{"compound": "LiLuO2", "space_group": "R-3m", "method": "HSE", "computed bandgap energy [eV]": 6.04}
{"compound": "zinc aluminate spinel", "method": "G0W0@r2SCAN", "computed smallest vertical QP gap minus fundamental QP gap (G₀W₀ without e–h interaction) [eV]": 0.02}